First-principles data

compound  symmetry  case  theory  result
W-Mo-Al compound WMoAl10  P312  neutral vacancy on the Al sublattice (site 5 of 5), supercell size: 36 atoms, reference: pure elements  PBEsol  E_f 1.89 eV
WMoS4 (tungsten molybdenum sulfide)  -  Bi replacing Mo in a sheet, x_Bi = 16.7%  r2SCAN  work function Φ 5.62 eV